Computed values

According to GGA-PBE, BiAuTe4(100) (P2/m) (5.9 Å thick layer) has a density of electronic states g(E) within roughly 0.2 eV on either side of the Fermi level of 0.812 states/eV per atom.
According to GGA-PBE, TiLiO2(100) (I4_1/amd) (4.1 Å thick layer) has a density of electronic states g(E) within roughly 0.2 eV on either side of the Fermi level of 0.536 states/eV per atom.
At the DFT-LDA level, NiCoIrSi6(11-20) (P3m1) (5.8 Å thick layer) shows a density of electronic states g(E) within roughly 0.2 eV on either side of the Fermi level of 0.433 states/eV per atom.
According to GGA-PBE, a (10-10)-oriented surface of ZrN (zirconium(III) nitride) (P6_3/mmc) (11.0 Å thick layer) (remark: doubtful) has a density of electronic states g(E) within roughly 0.2 eV on either side of the Fermi level of 0.340 states/eV per atom.